Computed values

crystal, space group, case, method, result
(211)-oriented gamma-Cu₅Zn₈ surface, -, -, r²SCAN, surface energy per unit area 1.5 J/m2
Bi₂S₃, "Pnma, orthorhombic", -, HSE06+D3, net spin moment 0.0 Bohr magnetons per atom
Pb₂Sb₃O₉F, "R3̄, rhombohedral", -, HSE06+D3, enthalpy of formation -1.5 eV per atom
AgSi₂P₃, "Cc, monoclinic", H in an interstitial position, "r2SCAN, against HSE06's band edges", "donor ionisation energy (E_C − E_D) 0.06 eV; acceptor transition level relative to the valence band maximum 0.82 eV; min(E_T − E_V, E_C − E_T) for the deepest defect level 0.06 eV; formation energy of interstitial H⁺ with the Fermi level at the valence band maximum 0.82 eV"
Ti₁₆B₁₆H, "Pmm2, orthorhombic", non-spin-polarized, r²SCAN, enthalpy of formation -0.9 eV per atom
(100)-oriented Y₄RhSe₃ surface, "Cmcm, orthorhombic", -, r²SCAN, workfunction 3.4 eV
Rb₂Hg₃C₂₂, "P2/m, monoclinic", -, r²SCAN, enthalpy of formation 0.0 eV per atom
Mg24Zn4CrV3O32, I4/mmm, -, r2SCANh, mass per unit volume 4.30 g/cc; E_hull (compound itself excluded from the hull) 72 meV/atom
Ga₁₆BiAs₁₅, "P3m1, trigonal", -, r2SCANh, theoretical band-gap energy 1.1 eV
WNiPd, "Pmmn, orthorhombic", -, r²SCAN, compression modulus 264 GPa
Ba₆Ti₃Te₂O₁₈, "Cm, monoclinic", -, r²SCAN, enthalpy of formation -2.8 eV per atom
BaPtBi, P-6m2, -, r²SCAN, compression modulus 54 GPa
Cu7Sn6Bi3, R-3m, -, r²SCAN, volume 21 Å³/atom
GaPaSe4, C2/m, -, r²SCAN, mass per unit volume 5.57 g/cc; E_hull (compound itself excluded from the hull) 55 meV/atom; crystal binding energy relative to isolated atoms 4.33 eV per atom
YAg₅Te₄, "C2/c, monoclinic", -, r2SCAN+rVV10, net spin moment 0.0 Bohr magnetons per atom
Ta₆Pd₁₆Si₇, "Fm3̄m, cubic", C in an interstitial position, r²SCAN, E_bind (single C interstitial) 2.90 eV; relaxation volume of one C interstitial 0.2 Å³; difference in total cell magnetic moment (with minus without one interstitial C atom) 0.00 μ_B
GaVO₄, "P1̄, triclinic", -, r²SCAN, volume 13 Å³/atom
Sb₁₈IF₅₃, "P1, triclinic", -, optB86b-vdW, enthalpy of formation -2.3 eV per atom
MoIn26SnP26, F-43m, -, r2SCAN+rVV10, volume 26 Å³/atom
perovskite YGaO3, Pnma, -, HSE, theoretical min. direct gap 5.83 eV; theoretical E_gap with SO coupling 5.83 eV; mass per unit volume 6.27 g/cc; E_hull (compound itself excluded from the hull) 45 meV/atom
LaI, "P6₃/mmc, hexagonal", face: (0 0 1), r2SCAN+rVV10, average surface energy of the equilibrium crystal shape 0.67 J/m2; percentage of total facet area from the dominant form in the equilibrium morphology 51 %; flatness of the equilibrium crystal shape 1; elongation of the Wulff shape 1; sphericity of the Wulff shape 0.95; ΔE_f (5 nm particle) -1.121 eV per atom
Lu2O2(CO3), C2/c, -, r²SCAN, net spin moment 0.0 Bohr magnetons per atom
(100)-oriented MgZnSnIrSbO₈ surface, "P2, monoclinic", -, r²SCAN, surface energy per unit area 0.6 J/m2
Rb₂NaBi, "P6₃/mmc, hexagonal", -, r2SCAN+rVV10, net spin moment 0.0 Bohr magnetons per atom